Computed values

Formula & Symmetry & System & Method & Remark & Result \\
\hline
AlTi2N & #194 & Mo diffusion by exchange with a vacancy, on Al's site, paired with a vacancy of Al & RPBE on r²SCAN geometries & the same calculation in r2SCAN missed its lab check; diffusion in real samples may be far faster & activation energy of diffusion with equilibrium vacancies (against bulk Al) 3.81 eV \\
V2N & P-31m & W migration by the vacancy mechanism, on V's site, paired with a vacancy of V, rich limits set by the pure elements or spontaneous vacancies, ignoring other compounds & r²SCAN & this method missed its lab check; a lower path may be missing; diffusion in real samples may be far faster & activation energy of diffusion with equilibrium vacancies (V-rich) 5.92 eV; activation energy of diffusion with equilibrium vacancies (N-rich) 4.28 eV \\
Ti & P63/mmc & Cu migration by the vacancy mechanism, on Ti's site, paired with a vacancy of Ti & r²SCAN & this method missed its lab check on differences between solutes & activation energy of diffusion with equilibrium vacancies 3.17 eV; activation energy of diffusion at a fixed vacancy concentration 0.83 eV \\
IrO2 & #136 & Ir diffusion via vacancies, self-diffusion, rich limits set by the pure elements or spontaneous vacancies, ignoring other compounds & r²SCAN & this method missed its lab check; a lower path may be missing; diffusion in real samples may be far faster & activation energy of diffusion with equilibrium vacancies (Ir-rich) 8.78 eV; activation energy of diffusion with equilibrium vacancies (O-rich) 5.92 eV \\
ZrN & #225 & Ti diffusion by exchange with a vacancy, on Zr's site, paired with a vacancy of Zr, rich limits set by the pure elements or spontaneous vacancies, ignoring other compounds & optB86b-vdW on r²SCAN geometries & the same calculation in r2SCAN missed its lab check; diffusion in real samples may be far faster & activation energy of diffusion with equilibrium vacancies (Zr-rich) 6.76 eV; activation energy of diffusion with equilibrium vacancies (N-rich) 3.94 eV \\
TiC & Fm-3m & Cu migration by the vacancy mechanism, on C's site, paired with a vacancy of C, rich limits set by the pure elements or spontaneous vacancies, ignoring other compounds & RPBE on r²SCAN geometries & the same calculation in r2SCAN missed its lab check; diffusion in real samples may be far faster & activation energy of diffusion with equilibrium vacancies (Ti-rich) 2.38 eV; activation energy of diffusion with equilibrium vacancies (C-rich) 2.88 eV \\
W & #229 & Ti diffusion by exchange with a vacancy, on W's site, paired with a vacancy of W & optB86b-vdW on r²SCAN geometries & the same calculation in r2SCAN missed its lab check on differences between solutes & activation energy of diffusion with equilibrium vacancies 5.17 eV; activation energy of diffusion at a fixed vacancy concentration 1.89 eV \\
ScAl3 & #221 & Pd diffusion by exchange with a vacancy, on Al's site, paired with a vacancy of Al, rich limits set by the pure elements or spontaneous vacancies, ignoring other compounds & optB86b-vdW on r²SCAN geometries & the same calculation in r2SCAN missed its lab check; diffusion in real samples may be far faster & activation energy of diffusion with equilibrium vacancies (Al-rich) 2.87 eV; activation energy of diffusion with equilibrium vacancies (Sc-rich) 2.23 eV \\
AlNi & #221 & Hf diffusion by exchange with a vacancy, on Al's site, paired with a vacancy of Al, rich limits set by the pure elements or spontaneous vacancies, ignoring other compounds & optB86b-vdW on r²SCAN geometries & the same calculation in r2SCAN missed its lab check; an upper bound; diffusion in real samples may be far faster & activation energy of diffusion with equilibrium vacancies (Ni-rich) 2.35 eV; activation energy of diffusion with equilibrium vacancies (Al-rich) 3.41 eV \\
TaTiN2 & #141 & vacancy-mediated Ni diffusion on the N sublattice, an ordered alloy & r²SCAN & this method missed its lab check; diffusion in real samples may be far faster & activation energy of diffusion with equilibrium vacancies (against N2) 4.39 eV \\
Cu & #225 & Ti diffusion by exchange with a vacancy, on Cu's site, paired with a vacancy of Cu & r²SCAN & this method missed its lab check on differences between solutes & activation energy of diffusion with equilibrium vacancies 1.85 eV; activation energy of diffusion at a fixed vacancy concentration 0.69 eV \\
TaN & P-6m2 & Co migration by the vacancy mechanism, on N's site, paired with a vacancy of N, rich limits set by the pure elements or spontaneous vacancies, ignoring other compounds & optB86b-vdW on r²SCAN geometries & the same calculation in r2SCAN missed its lab check; a lower path may be missing; diffusion in real samples may be far faster & activation energy of diffusion with equilibrium vacancies (Ta-rich) 4.40 eV; activation energy of diffusion with equilibrium vacancies (N-rich) 7.06 eV \\
W2C & #162 & Cu diffusion by exchange with a vacancy, on W's site, paired with a vacancy of W, rich limits set by the pure elements or spontaneous vacancies, ignoring other compounds & RPBE on r²SCAN geometries & the same calculation in r2SCAN missed its lab check; diffusion in real samples may be far faster & activation energy of diffusion with equilibrium vacancies (W-rich) 4.03 eV; activation energy of diffusion with equilibrium vacancies (C-rich) 3.97 eV \\
AlRu & #221 & Mg diffusion by exchange with a vacancy, on Al's site, paired with a vacancy of Al, rich limits set by the pure elements or spontaneous vacancies, ignoring other compounds & RPBE on r²SCAN geometries & the same calculation in r2SCAN missed its lab check; a structure wasn't relaxed in its final electronic state; an upper bound; the vacancy wasn't relaxed in its final electronic state; diffusion in real samples may be far faster & activation energy of diffusion with equilibrium vacancies (Ru-rich) 5.13 eV; activation energy of diffusion with equilibrium vacancies (Al-rich) 6.40 eV \\
Al2Cu & #140 & Li diffusion by exchange with a vacancy, on Al's site, paired with a vacancy of Al, rich limits set by the pure elements or spontaneous vacancies, ignoring other compounds & PBEsol on r²SCAN geometries & the same calculation in r2SCAN missed its lab check; an upper bound; diffusion in real samples may be far faster & activation energy of diffusion with equilibrium vacancies (Cu-rich) 1.71 eV; activation energy of diffusion with equilibrium vacancies (Al-rich) 1.97 eV \\
TiN & #225 & Zn diffusion by exchange with a vacancy, on N's site, paired with a vacancy of N, rich limits set by the pure elements or spontaneous vacancies, ignoring other compounds & RPBE on r²SCAN geometries & the same calculation in r2SCAN missed its lab check; diffusion in real samples may be far faster & activation energy of diffusion with equilibrium vacancies (Ti-rich) 2.47 eV; activation energy of diffusion with equilibrium vacancies (N-rich) 4.24 eV \\
HfN & Fm-3m & Ru migration by the vacancy mechanism, on N's site, paired with a vacancy of N, rich limits set by the pure elements or spontaneous vacancies, ignoring other compounds & PBEsol on r²SCAN geometries & the same calculation in r2SCAN missed its lab check; diffusion in real samples may be far faster & activation energy of diffusion with equilibrium vacancies (Hf-rich) 3.11 eV; activation energy of diffusion with equilibrium vacancies (N-rich) 5.00 eV \\
Mo & #229 & Al diffusion by exchange with a vacancy, on Mo's site, paired with a vacancy of Mo & PBEsol on r²SCAN geometries & the same calculation in r2SCAN missed its lab check on differences between solutes & activation energy of diffusion with equilibrium vacancies 4.31 eV; activation energy of diffusion at a fixed vacancy concentration 1.33 eV \\
TiSi2 & #70 & Hf diffusion by exchange with a vacancy, on Ti's site, paired with a vacancy of Ti, axes a < b < c, rich limits set by the pure elements or spontaneous vacancies, ignoring other compounds & PBEsol on r²SCAN geometries & the same calculation in r2SCAN missed its lab check; an upper bound; diffusion in real samples may be far faster & activation energy of diffusion with equilibrium vacancies (Ti-rich) 8.08 eV; activation energy of diffusion with equilibrium vacancies (Si-rich) 6.08 eV \\
Os & P63/mmc & Si migration by the vacancy mechanism, on Os's site, paired with a vacancy of Os & RPBE on r²SCAN geometries & the same calculation in r2SCAN missed its lab check on differences between solutes & activation energy of diffusion with equilibrium vacancies 4.99 eV; activation energy of diffusion at a fixed vacancy concentration 1.92 eV \\
Zr & P63/mmc & Ti migration by the vacancy mechanism, on Zr's site, paired with a vacancy of Zr & r²SCAN & this method missed its lab check on differences between solutes & activation energy of diffusion with equilibrium vacancies 3.09 eV; activation energy of diffusion at a fixed vacancy concentration 0.80 eV \\
WC & #187 & Ni diffusion by exchange with a vacancy, on W's site, paired with a vacancy of W, rich limits set by the pure elements or spontaneous vacancies, ignoring other compounds & r²SCAN & this method missed its lab check; diffusion in real samples may be far faster & activation energy of diffusion with equilibrium vacancies (W-rich) 9.33 eV; activation energy of diffusion with equilibrium vacancies (C-rich) 8.87 eV \\
Al3Ti & #139 & Ni diffusion by exchange with a vacancy, on Al's site, paired with a vacancy of Al, rich limits set by the pure elements or spontaneous vacancies, ignoring other compounds & PBEsol on r²SCAN geometries & the same calculation in r2SCAN missed its lab check; diffusion in real samples may be far faster & activation energy of diffusion with equilibrium vacancies (Ti-rich) 3.09 eV; activation energy of diffusion with equilibrium vacancies (Al-rich) 3.63 eV \\
WSi2 & #139 & Sn diffusion by exchange with a vacancy, on Si's site, paired with a vacancy of Si, rich limits set by the pure elements or spontaneous vacancies, ignoring other compounds & PBEsol on r²SCAN geometries & the same calculation in r2SCAN missed its lab check; may not be converged with the cell's size; diffusion in real samples may be far faster & activation energy of diffusion with equilibrium vacancies (W-rich) 2.03 eV; activation energy of diffusion with equilibrium vacancies (Si-rich) 2.70 eV \\